{"compound": "tetragonal TaVCo₂Sb₂", "space_group": "P4̄m2", "method": "TM", "V/N [Å³ per atom]": 17}
{"compound": "monoclinic AgInSSe", "space_group": "Cc", "method": "GGA-PBEsol", "formation energy [eV atom⁻¹]": -0.4}
{"compound": "V2Se", "space_group": "P4/nmm", "system": "on the lattice of Ta2Se", "method": "r²SCAN+D3(BJ)", "calculated E_g [eV]": 0.0}
{"compound": "tetragonal SrPd₂SiSb", "space_group": "I4mm", "method": "SevenNet-0 (machine-learned potential)", "Hill shear modulus [GPa]": 16.03, "Young's modulus (Voigt–Reuss–Hill average) [GPa]": 45.16, "single-crystal elastic constant C11 [GPa]": 120.5, "single-crystal elastic constant C12 [GPa]": 57.86, "single-crystal elastic constant C13 [GPa]": 71.49, "single-crystal elastic constant C33 [GPa]": 96.23}
{"compound": "rhombohedral Ga₂AlBAs₄", "space_group": "R3m", "method": "PET-MAD-S 1.6 (machine-learned potential)", "lowest q = 0 optical phonon frequency ν_opt (minus sign if imaginary) [1/cm]": 58.53, "mean phonon thermal conductivity κ_ph at a temperature of 300 K [W/m-K]": 25.34, "κ_L (⊥ c, 300 K) [W/m-K]": 27.59, "c-axis lattice thermal conductivity at room temperature [W/m-K]": 20.83, "Tr(κ_L)/3 at room temperature with zero isotopic mass variance [W/m-K]": 25.83}
{"compound": "tetragonal Cs₂ZnCl₂Br₂", "space_group": "I4/mmm", "method": "r²SCAN0+SOC", "calculated E_g [eV]": 5.2}
{"compound": "tetragonal TlInSeCl₆", "space_group": "I4̄", "method": "HSE", "calculated smallest direct gap [eV]": 3.152}
{"compound": "CsRbNa2Se2", "space_group": "P4mm", "method": "OFR2", "formation energy [eV atom⁻¹]": -1.2}
{"compound": "YAs2P", "space_group": "Pm", "method": "PET-OMat-S (machine-learned potential)", "remark": "without LO-TO splitting", "ω_max(Γ) [1/cm]": 324}
{"compound": "LiScC", "space_group": "F-43m", "method": "PET-OMat-S (machine-learned potential)", "remark": "without LO-TO splitting", "ω_max(Γ) [1/cm]": 497}
{"compound": "tetragonal SrMgHfPt₂", "space_group": "I4̄m2", "method": "MACE-MPA-0 (machine-learned potential)", "lowest q = 0 optical phonon frequency ν_opt (minus sign if imaginary) [1/cm]": 81.85}
{"compound": "CsRbK2I4", "space_group": "P2/m", "method": "TPSS", "conduction-band effective mass [mₑ]": 0.35}
{"compound": "rhombohedral PdPbF₆", "space_group": "R3̄m", "method": "LDA", "calculated E_g [eV]": 1.3}
{"compound": "orthorhombic ZrTiVN₃", "space_group": "Imm2", "method": "GGA-PBEsol", "formation energy [eV atom⁻¹]": -1.6}
{"compound": "tetragonal LaNi₂Ga₂", "space_group": "I4/mmm", "method": "LDA", "formation energy [eV atom⁻¹]": -0.6}
{"compound": "Ti4Zn", "space_group": "I4/mmm", "system": "-2.4% biaxial strain in the (100) plane", "method": "LDA", "calculated E_g [eV]": 0.0}